{"compound": "Ni₇Re", "space_group": "Fm3̄m, #225", "system": "(110) facet", "method": "DFT-r2SCAN", "γ_surf [J/m2]": 2.63}
{"compound": "ordered In₀.₇₅Ga₀.₂₅Bi", "space_group": "P4̄3m, #215", "method": "r2SCAN+rVV10", "net spin moment [μB/atom]": 0.00}